DFT results

Cd3Mg5Se4Te4 in R3m by PBEsol -> cell volume per atom 30.2 Å³/atom
silver copper aluminum selenide Ag₂CuAlSe₄ in I4̄, +2.4% uniaxial strain along [001] by PBEsol -> density of states N(E) averaged over approximately E_F ± 0.2 eV 0.711 states/eV per atom, E_strain 0.793 meV per atom, uniaxial tensile stress (negative in compression) 0.529 GPa
lanthanum nitride La₂N₃ in P3̄m1 by r2SCAN -> density of states N(E) averaged over approximately E_F ± 0.2 eV 1.403 states/eV per atom
Cu₅Hg₂Al intermetallic in I4/mmm by MACE-MPA-0 (machine-learned potential) -> cell volume per atom 14.7 Å³/atom
TiNi₇ intermetallic in P6̄m2 by MEAM (force field) (remark: without LO-TO splitting) -> ω_max(Γ) 345 cm^-1
HIOSr in C2/m, on the lattice of SrHOBr by PBEsol -> Debye temperature from elastic wave velocities 166.3 K
β-MoGe2 in I4/mmm, +1.6% uniaxial strain along [110] by LDA -> density of states N(E) averaged over approximately E_F ± 0.2 eV 0.243 states/eV per atom, average Fermi velocity 3.782 10⁵ m/s
FeO₄Sb in C2 by PET-OMat-S (machine-learned potential) -> cell volume per atom 21.8 Å³/atom
Bi₂ILaO₄ in P4/mmm by GW (G0W0@r2SCAN) -> calculated lowest direct bandgap 2.872 eV
CrAl₄ intermetallic in I4/m, spins ferromagnetic by r2SCAN (remark: doubtful: it relaxed to a cell whose proportions differ from the given one's by over 8%) -> calculated energy gap 0.00 eV
strontium selenide Sr₂Se₃ in P1̄ by PET-OMAD-S (machine-learned potential) -> cell volume per atom 29.1 Å³/atom
cesium cadmium scandium chloride Cs₄CdSc₂Cl₁₂ in R3̄m, +2.25% shear strain between [11-20] and [1-100] by r2SCAN (remark: doubtful) -> conduction-band effective mass 2.39 m_e
Rn in Fm-3m, started as R-3m by LDA -> energy relative to the face-centred cubic (fcc) structure 0.03 meV per atom, Hill-averaged Poisson ratio 0.289
yttrium scandium aluminum nitride YSc₄AlN₆ in P3m1 by r2SCAN -> elastic stiffness c13 92.77 GPa, elastic stiffness c33 451.9 GPa, elastic stiffness c44 141.9 GPa, Hill-averaged Poisson ratio 0.218, longitudinal wave velocity of the polycrystalline aggregate 9.334 km/s, polycrystalline shear wave velocity 5.602 km/s
Fe₂Pt₃Pd₂ intermetallic in C2/m, on the lattice of Fe2Pt3Ni2 by r2SCAN -> total magnetic moment per atom 1.12 μ_B/atom
MoFe₃ intermetallic in P6₃/mmc by PBEsol -> cell volume per atom 11.2 Å³/atom
Hf2RuAl3 in P63/mmc by optPBE-vdW -> density of states N(E) averaged over approximately E_F ± 0.4 eV 0.768 states/eV per atom
Sc₂Fe₂Al intermetallic in Immm by PET-OMat-S (machine-learned potential) -> formation energy -0.29 eV atom⁻¹
radium chromium sulfide RaCrS₂ in P4/nmm, spins alternating (110) planes by PBEsol -> largest on-site spin moment 2.992 μB, ΔE vs. ferromagnetic start 107.2 meV per Cr atom
Rb2TaNbO6 in Imm2 by HSE06 -> formation energy -2.61 eV atom⁻¹
titanium cobalt nickel silicide Ti₂CoNi₂Si₄ in P3̄m1 by MACE-MPA-0 (machine-learned potential) -> K_0 152 GPa
KCdInCl6 in P312, on the lattice of RbCdInCl6 by r2SCAN -> elastic stiffness c33 10.89 GPa, elastic stiffness c44 4.91 GPa, Hill-averaged Poisson ratio 0.288, longitudinal wave velocity of the polycrystalline aggregate 2.714 km/s, polycrystalline shear wave velocity 1.482 km/s, Debye temperature from elastic wave velocities 155.8 K
GeO₄Pb₂ in Pnma by SCAN+rVV10 (remark: doubtful: it includes the strain energy of another functional's geometry) -> formation energy -1.52 eV atom⁻¹
Fr₉P₂Sb in Immm by r2SCAN -> cell volume per atom 48.1 Å³/atom